Q: What does DFT (PBEsol) give for RhScLaSi<sub>2</sub> [I-4m2, #119]?
A: The density of states within about 0.2 eV of the Fermi energy is 0.479 states/eV per atom, the arithmetic mean of the Voigt and Reuss shear moduli is 40.85 GPa, the Young's modulus E in the Hill approximation is 109.6 GPa, the elastic constant C<sub>11</sub> is 145.8 GPa, the elastic constant C<sub>12</sub> is 124.7 GPa and the elastic constant C<sub>13</sub> is 77.23 GPa.

Task: estimate the WC result for hcp Ca [P6<sub>3</sub>/mmc, #194] (remark: doubtful).
Answer: density of states within about 0.2 eV of the Fermi energy 1.311 states/eV per atom

Task: estimate the hybrid DFT (HSE06) result for Ga<sub>3</sub>Ca<sub>2</sub> [Immm, #71] (on the lattice of Ca2Al3).
Answer: density of states within about 0.2 eV of the Fermi energy 0.464 states/eV per atom

Task: estimate the DFT-LDA result for GaTi<sub>5</sub> [Cmmm, #65] (+3% uniaxial strain along [001], other dimensions held).
Answer: density of states within about 0.2 eV of the Fermi energy 1.384 states/eV per atom

Task: estimate the DFT (PBEsol) result for PbZnSnTe3 [Imm2] (on the lattice of PbCdSnTe3).
Answer: density of states within about 0.2 eV of the Fermi energy 0.215 states/eV per atom

Q: What does BEEF-vdW give for MoW<sub>4</sub>Ta<sub>2</sub> [R-3m, #166] (-0.8% uniaxial strain along [0001])?
A: The density of states within about 0.2 eV of the Fermi energy is 0.406 states/eV per atom, the strain energy E<sub>s</sub> is 0.958 meV per atom and the tension-positive uniaxial stress is -2.229 GPa.

Q: What does DFT (PBEsol) give for Pt<sub>3</sub>Ir<sub>5</sub> [P4/mmm, #123] (on the lattice of Ir5Rh3)?
A: The density of states within about 0.2 eV of the Fermi energy is 1.170 states/eV per atom.

Q: What does DFT (r2SCAN) give for Zn<sub>2</sub>Pd<sub>2</sub>MgBa [P-3m1, #164] (-0.5% biaxial strain in the (11-20) plane)?
A: The density of states within about 0.2 eV of the Fermi energy is 0.412 states/eV per atom, the strain energy E<sub>s</sub> is 0.257 meV per atom and the mean in-plane stress (negative in compression) is -0.377 GPa.